DFT results

Crystal  Case  Functional  Remark  Change in cadmium 3d binding energy from its perfect-crystal value [eV]
zinc-blende cadmium(II) telluride  point defect Te_i, charge 0, atom: Cd with 5 Te at 2.80 to 3.56 Å, 2.9 Å from the defect  HSE06 ΔSCF on r2SCAN geometries  such values missed their lab check, which had only other elements  -0.09